Calculated properties

CF adsorbed on β-Si3N4(0001) with 6.0 NH2 and 6.0 NH per nm², coverage 0.67 per nm², intact by ωB97M-V//r²SCAN+rVV10 (remark: not checked against measurements; at best metastable, as a reacted form is lower in r2SCAN+rVV10) → E_ads (negative for stable adsorption) -0.90 eV
HCOOH/RuO₂(110) adsorption system with a bare substrate, molecularly adsorbed at 0.85 per nm² by vdW-DF2 (remark: the same calculation in r2SCAN+rVV10 missed its lab check; at best metastable, as a reacted form is lower in r2SCAN+rVV10) → E_ads (negative for stable adsorption) -1.14 eV